Computed values

Br₆OsRb₂ (#139) was studied in r2SCAN+rVV10, where its mean atoms-in-molecules (AIM) charge on Rb equals 0.86 e, its mean atoms-in-molecules (AIM) charge on Os equals 1.14 e and its mean atoms-in-molecules (AIM) charge on Br equals -0.48 e.

Within r2SCAN, Ca₃Fe₄Ge₄ (#217) is found to have a mean atoms-in-molecules (AIM) charge on Ca of 1.38 e, a mean atoms-in-molecules (AIM) charge on Fe of 0.05 e and a mean atoms-in-molecules (AIM) charge on Ge of -1.09 e.

Within r2SCAN, Sc2Ru2Al (Immm) is found to have a mean atoms-in-molecules (AIM) charge on Sc of 1.54 e, a mean atoms-in-molecules (AIM) charge on Ru of -2.21 e and a mean atoms-in-molecules (AIM) charge on Al of 1.35 e.

Within r2SCAN, Ca₂NPZn (#11) is found to have a mean atoms-in-molecules (AIM) charge on Ca of 1.45 e, a mean atoms-in-molecules (AIM) charge on Zn of 0.48 e, a mean atoms-in-molecules (AIM) charge on P of -1.54 e and a mean atoms-in-molecules (AIM) charge on N of -1.84 e.